Ge1 Nb1 S1 (space group #129) by r2SCAN+rVV10 => crystal density 6.74 g/cc, formation energy with respect to competing phases 217 meV per atom, cohesive energy (E_coh) 5.30 eV per atom, DOS at E_F 0.54 per eV per atom
P2 Ru2 Th1 (space group #139) by r2SCAN+rVV10 => crystal density 9.86 g/cc, formation energy with respect to competing phases 64 meV per atom, cohesive energy (E_coh) 6.45 eV per atom, DOS at E_F 0.52 per eV per atom
Ba2TeI2 (space group P-3m1) by r2SCAN+rVV10 => crystal density 4.61 g/cc, formation energy with respect to competing phases 61 meV per atom, cohesive energy (E_coh) 4.01 eV per atom
Li2SnCl6 (space group P-31m) by r2SCAN+rVV10 => crystal density 2.85 g/cc, formation energy with respect to competing phases -47 meV per atom, cohesive energy (E_coh) 3.27 eV per atom
lanthanum oxyselenide (La2O2Se) (space group #139) by r2SCAN => crystal density 6.24 g/cc, formation energy with respect to competing phases -114 meV per atom, cohesive energy (E_coh) 6.61 eV per atom
LaCo2GeSi (space group I4mm) by r2SCAN => crystal density 7.08 g/cc, formation energy with respect to competing phases 1 meV per atom, cohesive energy (E_coh) 4.98 eV per atom, DOS at E_F 0.59 per eV per atom
LiOH·H2O (space group #12) by r2SCAN => crystal density 1.55 g/cc, formation energy with respect to competing phases -18 meV per atom, cohesive energy (E_coh) 3.74 eV per atom [lab value: density 1510 kg/m³ (monoclinic, 298 K)]
Cs1 F2 Tl1 (space group #59) by r2SCAN+rVV10 => crystal density 6.74 g/cc, cohesive energy (E_coh) 3.59 eV per atom